CuC2NH2I (space group P-1); DFT (LDA) (remark: doubtful); electron effective mass 2.23 m_e